PtZrSe₄ in C2/m, free-standing 2D crystal, 1L by r2SCAN+rVV10+SOC -> VBM depth below vacuum 5.47 eV
Ag₂S (silver(I) sulfide) in P2₁2₁2₁, (001) surface plane, 10.6 Å thick film by HSE06 hybrid DFT -> VBM depth below vacuum 5.97 eV
NaICl2 in P63/mmc, (10-10) surface, 7.6 Å film by HSE06 hybrid DFT -> VBM depth below vacuum 6.88 eV
CdRb₂F₂Cl₂ in I4/mmm, (100) surface plane, 9.1 Å thick film by GGA-PBEsol -> VBM depth below vacuum 6.13 eV
Mg₃Se₂Te in Cc, (010) surface plane, 6.5 Å thick film by r2SCAN+rVV10 -> VBM depth below vacuum 6.04 eV
Lu₂O₂Se (lutetium oxyselenide) in P6₃/mmc, (11-20) surface plane, 3.7 Å thick film by SCAN+rVV10 -> VBM depth below vacuum 6.05 eV
NbSeSI₂ in P-1, free-standing 2D crystal, 1L by HSE06+D3 -> VBM depth below vacuum 5.85 eV
CuBaBSe₃ in C2/m, (100) surface plane, 15.4 Å thick film by HSE06 hybrid DFT (remark: doubtful: the cells may differ in a second way, such as a distortion that only some of them made, so their differences needn't come from the stated change) -> VBM depth below vacuum 4.39 eV
RbMgIrCl6 in P312, (11-20) surface, 12.5 Å film by DFT-LDA -> VBM depth below vacuum 6.26 eV
MgPb4S2Se3 in R3m, (11-20) surface, 4.2 Å film by HISS+SOC (remark: doubtful: the cells may differ in a second way, such as a distortion that only some of them made, so their differences needn't come from the stated change) -> VBM depth below vacuum 5.71 eV
CaOBr, Te substituting for Br in a sheet, 1 in 8 by HISS (remark: doubtful) -> VBM depth below vacuum 6.97 eV
ZnHgMgS₃ in Imm2, (100) surface plane, 7.9 Å thick film by GGA-PBEsol -> VBM depth below vacuum 5.84 eV
alpha-magnesium sesquicarbide, (001) surface plane, 9.3 Å thick film by AM05 -> VBM depth below vacuum 3.34 eV
Mo2S2SeTe, P substituting for Se in a sheet, 1 in 6 by GGA-PBEsol (remark: doubtful) -> VBM depth below vacuum 5.05 eV
AgScFr₂Cl₆ in Fm-3m, (110) surface plane, 11.0 Å thick film by HISS+SOC -> VBM depth below vacuum 8.18 eV
Cd3Hg2S4Se in I-4m2, (100) surface, 6.3 Å film by r2SCAN meta-GGA -> VBM depth below vacuum 5.64 eV
YBiV2O8 in I-4m2, (100) surface, 3.6 Å film by r2SCAN+rVV10 -> VBM depth below vacuum 7.27 eV
Ca₂NF (calcium nitride fluoride) in Fd-3m, (001) surface plane, 9.9 Å thick film by HSE06 hybrid DFT -> VBM depth below vacuum 3.41 eV
Al₂Ga₃InP₆ in C2, (100) surface plane, 5.9 Å thick film by BEEF-vdW -> VBM depth below vacuum 5.85 eV
Hg2ZnSe3 in P3m1, (11-20) surface, 4.2 Å film by PBEsol+D3(BJ) -> VBM depth below vacuum 5.51 eV
Na2TlPS4 in I-42m, (100) surface, 3.5 Å film by r2SCAN+rVV10 -> VBM depth below vacuum 5.81 eV
BiPdTe in P2₁3, (001) surface plane, 6.6 Å thick film by optB88-vdW -> VBM depth below vacuum 4.71 eV
Sn₂SrRb₂Se₄ in C2/m, (100) surface plane, 7.9 Å thick film by DFT-LDA -> VBM depth below vacuum 4.82 eV
Sb₂S₂Te in R-3m, free-standing 2D crystal, 3-layer stack by rev-vdW-DF2 -> VBM depth below vacuum 5.90 eV